First-principles data

* InGaZnO4 [P2/m], vacancy of Zn next to a vacancy of Zn, Ga and Zn ordered in rows, charge -1, spin 1/2, about C1 symmetry, nucleus: In with 6 O at 2.08 to 2.27 Å, 2.27 Å from the atom with the most spin: r2SCAN on HSE06 geometries ¹¹⁵In nuclear quadrupole coupling constant -196 MHz, spin density integrated over the atom's Voronoi cell 0.001 electrons
* amorphous-phase SiO2, θ(F) = 4.1 nm⁻², reaction Si* + F* + H2(g) → SiH* + HF(g) at a top Si atom (originally bonded to 3 O and 1 F), 1.45 nm² surface cell: r2SCAN+rVV10 (remark: not checked against measurements; one patch of a glass that a learned potential made) ΔE_rxn for the ligand-uptake step 1.46 eV